Crystal  System  Method  Remark  Distance of the departing nitrogen atom from the attacked silicon atom [angstrom]  d(Si–H) between the attacked atom and the attacking atom from the molecule [angstrom]  Interatomic distance between the reacting molecule's attacking H and the migrating H [angstrom]  Distance between the leaving N and the transferred H [angstrom]
Si46N32C26H28 model of a-SiCN:H at 21 at% H  reaction Si-N + H2 → Si-H + H-N of one molecule with one Si-N bond, in the product state for one representative 1.79 Å Si–N bond, attacked Si initially coordinated by 4 N, leaving N by 3 Si at 115° and 124° to that bond  r2SCAN+rVV10  the glass is a bond-switching model  3.23  1.40  1.74  1.02